DFT results

TiSiN2O in Cm was studied in PBE, where its theoretical Eg equals 2.10 eV. Within PET-OMat-S (machine-learned potential), Li2HfCoP2 in P-4m2 is found to have a formation enthalpy of -0.69 eV atom⁻¹.